DFT results

Compound	Space group	System	Method	Remark	Local magnetic moment on the H atom in charge state -2, within its PAW sphere [μ_B]
diamond-cubic Ge	Fd-3m	H on Ge's site	r2SCAN meta-GGA	this charge state isn't settled	0.00